Computed values

CeIr$_{2}$Sn$_{2}$ (space group P4/nmm) / r²SCAN / shear modulus: 35 GPa